DFT results

In1 K3 P2(100) surface [No. 72]
functional: DFT-r2SCAN
VBM depth below vacuum: 2.29 eV

As1 H3 Si6 [No. 36]
functional: HSEsol, of the electrons alone, at long wavelengths
birefringence δ: 0.042
refraction index: 2.965

Al1 Sn1 Sr1 [No. 194]
functional: anisotropic Eliashberg theory in r2SCAN
Tc within anisotropic Migdal-Eliashberg theory at the r2SCAN level: 0.0 K

Hg1 S4 Sn1 Zn1 [No. 82]
functional: r2SCAN+rVV10
E_form: -0.52 eV atom⁻¹